{"compound": "MoPdPt₆", "space_group": "P4/mmm", "method": "r2SCAN", "volume-specific absorption cross-section σ_abs/V of a small sphere in H₂O (400–700 nm) [μm²/μm³]": 8.6, "volume-specific absorption cross-section σ_abs/V of a small sphere in H₂O (700–1350 nm) [μm²/μm³]": 1.8}
{"compound": "SrCa₄Ir", "space_group": "Immm", "method": "r2SCAN", "density of states at the Fermi energy [per eV per atom]": 0.77}